[Boltzmann equation in PET-MAD, on a structure that the potential relaxed and DFT didn't] MgNb2O4 (Pmma), temperature: 300: share of the lattice thermal conductivity that is tunnelling between modes at 300 K by the Boltzmann equation in a learned potential = 1.05 %, share of the heat-carrying phonons' scattering that is by four-phonon collisions at 300 K by the Boltzmann equation in a learned potential = 3.4 %, free path beyond which half of the heat is carried at 300 K by the Boltzmann equation in a learned potential = 37.7 nm, lattice thermal conductivity along a at 300 K by the Boltzmann equation in a learned potential = 7.34 W/(m K), lattice thermal conductivity along b at 300 K by the Boltzmann equation in a learned potential = 33.26 W/(m K), lattice thermal conductivity along c at 300 K by the Boltzmann equation in a learned potential = 27.97 W/(m K)
[Boltzmann equation in PET-MAD, on a structure that the potential relaxed and DFT didn't] BaPbS3 (Pnma), temperature: 300: share of the lattice thermal conductivity that is tunnelling between modes at 300 K by the Boltzmann equation in a learned potential = 8.00 %, share of the heat-carrying phonons' scattering that is by four-phonon collisions at 300 K by the Boltzmann equation in a learned potential = 5.0 %, free path beyond which half of the heat is carried at 300 K by the Boltzmann equation in a learned potential = 22.0 nm, lattice thermal conductivity along a at 300 K by the Boltzmann equation in a learned potential = 1.37 W/(m K), lattice thermal conductivity along b at 300 K by the Boltzmann equation in a learned potential = 2.45 W/(m K), lattice thermal conductivity along c at 300 K by the Boltzmann equation in a learned potential = 1.38 W/(m K)